{"formula": "Pb6S5Se", "sg": "#164", "xc": "revPBE", "remark": "doubtful", "CBM effective mass [m_0]": 0.16}
{"formula": "Na2TaNbO6", "sg": "P4/m", "xc": "DFT-PBEsol", "CBM effective mass [m_0]": 0.41}
{"formula": "SiO2", "sg": "#70", "case": "-0.5% biaxial strain in the (001) plane", "xc": "BLYP", "CBM effective mass [m_0]": 0.66, "experiment": "SiO2 (amorphous): electron mass 0.5 m_e (film, tunnelling effective mass, thermally grown thin oxide, Fowler-Nordheim tunnelling)"}
{"formula": "Al2Ga2InAs5", "sg": "#8", "case": "+2% biaxial strain in the (001) plane, other dimensions held", "xc": "r2SCAN+D3(BJ)", "CBM effective mass [m_0]": 0.07}
{"formula": "FeOCl-type ZrNI", "xc": "vdW-DF2", "CBM effective mass [m_0]": 0.48}
{"formula": "AlInSe3", "sg": "#8", "xc": "PBE+D3(BJ)", "CBM effective mass [m_0]": 0.36}
{"formula": "Sn2GeSiO8", "sg": "Cmm2", "xc": "SCAN", "CBM effective mass [m_0]": 0.25}
{"formula": "PdCs2F6", "sg": "#225", "case": "+2% uniaxial strain along [111]", "xc": "DFT-PBEsol", "CBM effective mass [m_0]": 3.16}